First-principles data

Crystal & Space group & Theory & Result \\
\hline
GaO & F-43m & DFT (r2SCAN) & volume 14 Å³/atom \\
LiTaN2 & I-42d & PET-MAD-S 1.6+D3(BJ) (machine-learned potential) & shear modulus (Hill average) 43.70 GPa; Young's modulus (Hill average) 112.2 GPa; elastic constant C11 111.0 GPa; elastic constant C12 59.18 GPa; elastic constant C13 74.48 GPa; elastic constant C33 162.7 GPa \\